crystal & space group & system & theory & elastic Debye temperature [K] \\
\hline
YCoAlGa & Cmc21 & - & PBEsol & 354.8 \\
orthorhombic NiSiV & Pnma & - & PBEsol & 569.8 \\
hexagonal PtSi (platinum silicide) & P6$_{3}$/mmc & - & r2SCAN & 306.8 \\
Sr4Ag3Ga & Pmm2 & - & r2SCAN & 172.9 \\
cubic CoMgMnPt & F$\bar{4}$3m & - & r2SCAN & 331.3 \\
In6AsSb5 & Pmm2 & - & r2SCAN & 206.5 \\
orthorhombic As$_{3}$Ga$_{5}$InSb$_{3}$ & Pmm2 & - & PBEsol & 265.4 \\
monoclinic Al$_{3}$CoCu$_{2}$HfLiSc & Pm & - & PBEsol & 359.7 \\
Y4CoCuPd & P2/m & - & r2SCAN & 249.7 \\
orthorhombic BrI$_{2}$Li$_{3}$ & Imm2 & - & LDA & 127.0 \\
tetragonal ReTa$_{2}$ & I4/mmm & on the lattice of Ta2Cr & HSE06 & 392.9 \\
monoclinic ordered In$_{0.8}$Al$_{0.2}$Sb & Cm & - & PET-OMat-S (machine-learned potential) & 194.8 \\